Calculated properties

Crystal	Symmetry	Case	Theory	DOS near EF (about ±0.4 eV) [states/eV per atom]
hexagonal Ti4GeC2P	#187	neutral titanium-site vacancy (VTi) (site 1 of 2), supercell of 32 atoms	BEEF-vdW	0.465
tetragonal Cu4Ag5	#139	nickel at the copper position (NiCu) (8-fold site), Ni doping level: 25%	rev-vdW-DF2	0.415